Simulation summary

1. alpha-PbO2-type SnO2 (Pbcn), (001) surface, 5.3 Å film: HSE06@PBE electron affinity χ 6.25 eV [experiment: SnO2 (P42/mnm): electron affinity 4.8 eV]
2. YSc2N3 (I4/mmm), (110) surface, 4.6 Å film: DFT (PBEsol) electron affinity χ 2.68 eV
3. MgO(110) surface, 4.5 Å thick layer: rev-vdW-DF2 electron affinity χ 3.56 eV [experiment: MgO (Fm-3m): electron affinity 1 eV]
4. monoclinic HfO$_{2}$(001) surface, 7.9 Å thick layer: HSE06+D3(BJ) electron affinity χ 2.35 eV [experiment: HfO2 (phase not stated): electron affinity 2.7 eV]